Simulation summary

WCrSi2 (space group P4mm); r²SCAN; absorption cross section per unit volume of a small sphere in water from 400 to 700 nm: 11 μm²/μm³; absorption cross section per unit volume of a small sphere in water from 700 to 1350 nm: 3.8 μm²/μm³